| compound | space group | method | remark | C44 [GPa] | Poisson's ratio (Voigt–Reuss–Hill average) | polycrystalline longitudinal sound velocity [km s⁻¹] | transverse wave speed cT in a polycrystalline solid [km s⁻¹] | Debye temperature from elastic constants [K] |
|---|---|---|---|---|---|---|---|---|
| Ca3MnO4 | P4/mmm | SevenNet-l3i5 (machine-learned potential) | not the ground state | 66.13 | 0.254 | 7.355 | 4.226 | 587.1 |